Q: What does r²SCAN give for Zr6RuCu5 in Cmmm?
A: The on-site magnetic moment m_Ru is -0.22 μB.

Task: estimate the r²SCAN+rVV10 result for EuSn2I6 in R-3m.
Answer: on-site magnetic moment m_Eu 6.92 μB

Q: What does r²SCAN give for Ti4CrIn3 in P4/mmm?
A: The on-site magnetic moment m_Cr is -0.87 μB.

Q: What does r²SCAN give for Yb2Ru3RhSi4 in P-4m2?
A: The on-site magnetic moment m_Yb is 0.34 μB.

Q: What does r²SCAN give for Y12Co6Ge in Im-3?
A: The on-site magnetic moment m_Y is -0.13 μB and the on-site magnetic moment m_Co is 0.95 μB.

Task: estimate the r²SCAN result for NaPuO(PO4) in C2/c.
Answer: on-site magnetic moment m_Pu 3.47 μB

Q: What does r²SCAN+U give for Sr2MnAlO6 in Fm-3m?
A: The on-site magnetic moment m_Mn is 2.48 μB and the on-site magnetic moment m_O is 0.18 μB.

Task: estimate the r²SCAN+U+rVV10 result for RbNa2MnCl6 in P1.
Answer: on-site magnetic moment m_Mn 3.81 μB

Q: What does r²SCAN give for Co2Ni5Cu in Immm?
A: The on-site magnetic moment m_Co is 2.00 μB.

Q: What does r²SCAN give for Ce2PaO6 in P-3m1?
A: The on-site magnetic moment m_Ce is 0.50 μB.

Task: estimate the r²SCAN result for Na2BaGdF8 in I-4m2.
Answer: on-site magnetic moment m_Gd 6.75 μB and on-site magnetic moment m_F -0.11 μB

Q: What does r²SCAN give for KNaGdTaO5 in P4/nmm?
A: The on-site magnetic moment m_Gd is 6.90 μB.

Task: estimate the r²SCAN result for La2AlCrS6 in P2_1/c.
Answer: on-site magnetic moment m_Cr 2.74 μB

Task: estimate the r²SCAN+U result for Ca2NiSbO6 in P2_1/m.
Answer: on-site magnetic moment m_Ni 1.28 μB

Task: estimate the r²SCAN+U+rVV10 result for NaCrCl4 in C2/c.
Answer: on-site magnetic moment m_Cr 2.71 μB

Task: estimate the r²SCAN result for Na3Ca2TeO6 in C2/m.
Answer: on-site magnetic moment m_Te 0.12 μB